With r2SCAN, we obtain for substitutional I on the Se site (site 2 of 2) in Zn₄SSeTe₂ in R3m, #160 (1 in 6) a unit-cell parameter a of 4.166 angstrom, a lattice parameter c of 81.05 angstrom, an average distance from the dopant site to its 4 nearest neighbors of 2.849 angstrom and a change in average atomic volume of 2.509 %.
With r2SCAN, we obtain for substitutional Pd on the Au site (next to 10 Au and 2 Ni) in NiAu₇ in Fm-3m, #225 (1 in 28) a unit-cell parameter a of 8.102 angstrom, an average distance from the dopant site to its 12 nearest neighbors of 2.844 angstrom and a change in average atomic volume of -0.563 %.
Calculations on Al substituting for Mg in MgVO3 in Cmcm (1 in 6) with r2SCAN yield a unit-cell parameter a of 5.223 angstrom, a b-axis lattice constant of 10.03 angstrom, a lattice parameter c of 5.234 angstrom, an average distance from the dopant site to its 5 nearest neighbors of 1.867 angstrom and a change in average atomic volume of -1.129 %.
Calculations on Cs₂AsBr₅ in I4mm, #107 with r2SCAN yield a unit-cell parameter a of 8.081 angstrom and a lattice parameter c of 9.871 angstrom.
With HSE06, we obtain for substitutional Se on the O site (next to 2 Ta) in pyrochlore Ca₂Ta₂O₇ (1 in 28) a unit-cell parameter a of 10.55 angstrom, an average distance from the dopant site to its 2 nearest neighbors of 2.428 angstrom and a change in average atomic volume of 3.489 %.
In the lab, TiTe2 (P-3m1) shows a = 3.76 Å (hexagonal). Calculations on CdI2-type TiTe₂ with r²SCAN+D3(BJ) yield a unit-cell parameter a of 3.779 angstrom and a lattice parameter c of 6.555 angstrom.
With r2SCAN, we obtain for substitutional P on the O site in orthorhombic inverse perovskite Sr₃SiO (25% P) a unit-cell parameter a of 7.409 angstrom, a b-axis lattice constant of 10.46 angstrom, a lattice parameter c of 7.254 angstrom, an average distance from the dopant site to its 6 nearest neighbors of 2.848 angstrom and a change in average atomic volume of 9.531 %.
Calculations on Sb substituting for Te (6-fold site) in La2Te3MoO12 in Pnma (1 in 12) with HSE06 yield a unit-cell parameter a of 7.452 angstrom, a b-axis lattice constant of 11.70 angstrom, a lattice parameter c of 13.64 angstrom, an average distance from the dopant site to its 2 nearest neighbors of 1.910 angstrom and a change in average atomic volume of 0.310 %.